MoSi2-type Zr₂Cu | r2SCAN+rVV10 | Q_LSP (−ε′/ε″) at 633 nm: 0.03 | reflectance at 633 nm: 55 % | visible light transmission (VLT) at 10 nm film thickness: 18 % | difference in reflectivity between polarization directions at a wavelength of 633 nm: 15 points | ratio of the two largest principal plasma energies (smaller/larger): 1
Tl₄SnSe₃ [I4/mcm] | r2SCAN+rVV10 | Q_LSP (−ε′/ε″) at 633 nm: 0.00 | reflectance at 633 nm: 48 % | visible light transmission (VLT) at 10 nm film thickness: 19 % | difference in reflectivity between polarization directions at a wavelength of 633 nm: 4 points
inverse perovskite Sc₃AlC | r2SCAN meta-GGA | Q_LSP (−ε′/ε″) at 633 nm: 0.00 | reflectance at 633 nm: 40 % | visible light transmission (VLT) at 10 nm film thickness: 25 % | difference in reflectivity between polarization directions at a wavelength of 633 nm: 0 points | avg. imaginary dielectric constant from band-to-band transitions (800–2500 nm): 18.7 | mean absorption cross section per unit volume of a small sphere in water at wavelengths from 700 to 1350 nm: 5.1 μm² per μm³
scandium(II) fluoride [P-3m1] | r2SCAN+rVV10 | Q_LSP (−ε′/ε″) at 633 nm: 4.25 | reflectance at 633 nm: 61 %
Ta₃Si₂N₆ [P-3m1] | r2SCAN+rVV10 | Q_LSP (−ε′/ε″) at 633 nm: 0.85 | reflectance at 633 nm: 63 %
delta-TaN [Fm-3m] | r2SCAN meta-GGA | Q_LSP (−ε′/ε″) at 633 nm: 4.88 | reflectance at 633 nm: 93 %
Ra₂Ge [Fm-3m] | r2SCAN meta-GGA | Q_LSP (−ε′/ε″) at 633 nm: 0.00 | reflectance at 633 nm: 40 % | visible light transmission (VLT) at 10 nm film thickness: 31 %
ZrRhP [Pnma] | r2SCAN meta-GGA | Q_LSP (−ε′/ε″) at 633 nm: 0.00 | reflectance at 633 nm: 56 % | visible light transmission (VLT) at 10 nm film thickness: 20 % | difference in reflectivity between polarization directions at a wavelength of 633 nm: 4 points | avg. imaginary dielectric constant from band-to-band transitions (800–2500 nm): 25.3 | mean absorption cross section per unit volume of a small sphere in water at wavelengths from 700 to 1350 nm: 2.7 μm² per μm³
YHI [R-3m] | r2SCAN meta-GGA | Q_LSP (−ε′/ε″) at 633 nm: 0.00 | reflectance at 633 nm: 29 % | visible light transmission (VLT) at 10 nm film thickness: 47 %
zirconium monotelluride [P-6m2] | r2SCAN+rVV10 | Q_LSP (−ε′/ε″) at 633 nm: 0.00 | reflectance at 633 nm: 44 % | visible light transmission (VLT) at 10 nm film thickness: 31 % | difference in reflectivity between polarization directions at a wavelength of 633 nm: 4 points | avg. imaginary dielectric constant from band-to-band transitions (800–2500 nm): 21.1 | mean absorption cross section per unit volume of a small sphere in water at wavelengths from 700 to 1350 nm: 4.3 μm² per μm³
half-Heusler LuPdBi | r2SCAN meta-GGA | Q_LSP (−ε′/ε″) at 633 nm: 0.00 | reflectance at 633 nm: 44 % | visible light transmission (VLT) at 10 nm film thickness: 25 % | difference in reflectivity between polarization directions at a wavelength of 633 nm: 0 points | avg. imaginary dielectric constant from band-to-band transitions (800–2500 nm): 9.9 | mean absorption cross section per unit volume of a small sphere in water at wavelengths from 700 to 1350 nm: 2.6 μm² per μm³
B2 ruthenium monosilicide | r2SCAN meta-GGA | Q_LSP (−ε′/ε″) at 633 nm: 0.00 | reflectance at 633 nm: 38 % | visible light transmission (VLT) at 10 nm film thickness: 36 % | difference in reflectivity between polarization directions at a wavelength of 633 nm: 0 points | avg. imaginary dielectric constant from band-to-band transitions (800–2500 nm): 9.0 | mean absorption cross section per unit volume of a small sphere in water at wavelengths from 700 to 1350 nm: 10.3 μm² per μm³